According to LAK + Boltzmann transport with a constant mean free path, BaSb2 [P21/m] (r2SCAN structure, axes b < a < c) (remark: the same calculation in r2SCAN missed its lab check; without dispersion, so weakly bound layers or chains may lie too far apart; its Fermi surface is small, so slight doping could change this greatly) has a Hall carrier concentration n_H at 295 K (from the magnitude of the mean R_H) of 0.0126 ×10²² cm⁻³ and a Hall mobility at 295 K normalized to a 1 nm mean free path of 9.04 cm²/(V s).
At the LAK + Boltzmann transport with a constant mean free path level, Au4Al [P213, #198] (r2SCAN structure) (remark: the same calculation in r2SCAN missed its lab check; the mean Hall coefficient's sign depends on the scattering that is assumed) shows a Hall carrier concentration n_H at 295 K (from the magnitude of the mean R_H) of 15.7 ×10²² cm⁻³ and a Hall mobility at 295 K normalized to a 1 nm mean free path of 0.177 cm²/(V s).
At the LAK + Boltzmann transport with a constant mean free path level, CaIr3Si7 [R-3c] (r2SCAN structure) (remark: the same calculation in r2SCAN missed its lab check) shows a Hall carrier concentration n_H at 295 K (from the magnitude of the mean R_H) of 1.32 ×10²² cm⁻³ and a Hall mobility at 295 K normalized to a 1 nm mean free path of 1.50 cm²/(V s).
At the PBEsol + Boltzmann transport with a constant mean free path level, Ta5N6 [P63/mcm, #193] (r2SCAN structure) (remark: the same calculation in r2SCAN missed its lab check) shows a Hall carrier concentration n_H at 295 K (from the magnitude of the mean R_H) of 1.18 ×10²² cm⁻³ and a Hall mobility at 295 K normalized to a 1 nm mean free path of 3.00 cm²/(V s).
According to r2SCAN + Boltzmann transport with a constant mean free path, BaPd2P4 [I4/mmm] (r2SCAN structure) (remark: this method missed its lab check) has a Hall carrier concentration n_H at 295 K (from the magnitude of the mean R_H) of 0.471 ×10²² cm⁻³ and a Hall mobility at 295 K normalized to a 1 nm mean free path of 4.31 cm²/(V s).
According to r2SCAN with spin–orbit coupling + Boltzmann transport with a constant mean free path, Ni2SbTe2 [P63/mmc, #194] (r2SCAN structure) (remark: the same calculation in r2SCAN missed its lab check; without dispersion, so weakly bound layers or chains may lie too far apart; so anisotropic that a polycrystal's value can lie far from the mean) has a Hall carrier concentration n_H at 295 K (from the magnitude of the mean R_H) of 2.44 ×10²² cm⁻³ and a Hall mobility at 295 K normalized to a 1 nm mean free path of 1.12 cm²/(V s).
At the r2SCAN + Boltzmann transport with a constant mean free path level, BaOs2P2 [I4/mmm] (r2SCAN structure) (remark: this method missed its lab check; so anisotropic that a polycrystal's value can lie far from the mean) shows a Hall carrier concentration n_H at 295 K (from the magnitude of the mean R_H) of 2.98 ×10²² cm⁻³ and a Hall mobility at 295 K normalized to a 1 nm mean free path of 0.892 cm²/(V s).
According to LAK + Boltzmann transport with a constant mean free path, Y2Rh3Sn5 [Cmc21] (r2SCAN structure, axes a < c < b) (remark: the same calculation in r2SCAN missed its lab check; so anisotropic that a polycrystal's value can lie far from the mean) has a Hall carrier concentration n_H at 295 K (from the magnitude of the mean R_H) of 1.12 ×10²² cm⁻³ and a Hall mobility at 295 K normalized to a 1 nm mean free path of 2.44 cm²/(V s).
According to HSE06 + Boltzmann transport with a constant mean free path, LaPdPb [P-62m, #189] (r2SCAN structure) (remark: the same calculation in r2SCAN missed its lab check; so anisotropic that a polycrystal's value can lie far from the mean) has a Hall carrier concentration n_H at 295 K (from the magnitude of the mean R_H) of 2.19 ×10²² cm⁻³ and a Hall mobility at 295 K normalized to a 1 nm mean free path of 0.704 cm²/(V s).
At the r2SCAN with spin–orbit coupling + Boltzmann transport with a constant mean free path level, TiOsSi [Ima2] (r2SCAN structure, axes c < a < b) (remark: the same calculation in r2SCAN missed its lab check; so anisotropic that a polycrystal's value can lie far from the mean) shows a Hall carrier concentration n_H at 295 K (from the magnitude of the mean R_H) of 2.65 ×10²² cm⁻³ and a Hall mobility at 295 K normalized to a 1 nm mean free path of 0.615 cm²/(V s).
According to HSE06 + Boltzmann transport with a constant mean free path, B2 CaTl (r2SCAN structure) (remark: the same calculation in r2SCAN missed its lab check) has a Hall carrier concentration n_H at 295 K (from the magnitude of the mean R_H) of 89.5 ×10²² cm⁻³ and a Hall mobility at 295 K normalized to a 1 nm mean free path of 0.0614 cm²/(V s).
At the r2SCAN with spin–orbit coupling + Boltzmann transport with a constant mean free path level, Nb4V2Si5 [Ibam, #72] (r2SCAN structure, axes c < a < b) (remark: the same calculation in r2SCAN missed its lab check) shows a Hall carrier concentration n_H at 295 K (from the magnitude of the mean R_H) of 4.35 ×10²² cm⁻³ and a Hall mobility at 295 K normalized to a 1 nm mean free path of 0.696 cm²/(V s).
According to PBEsol + Boltzmann transport with a constant mean free path, Au3Cd5 [I4/mcm, #140] (r2SCAN structure) (remark: the same calculation in r2SCAN missed its lab check) has a Hall carrier concentration n_H at 295 K (from the magnitude of the mean R_H) of 1.20 ×10²² cm⁻³ and a Hall mobility at 295 K normalized to a 1 nm mean free path of 2.30 cm²/(V s).
According to r2SCAN + Boltzmann transport with a constant mean free path, ZrNi4P2 [P42/mnm] (r2SCAN structure) (remark: this method missed its lab check) has a Hall carrier concentration n_H at 295 K (from the magnitude of the mean R_H) of 8.62 ×10²² cm⁻³ and a Hall mobility at 295 K normalized to a 1 nm mean free path of 0.604 cm²/(V s).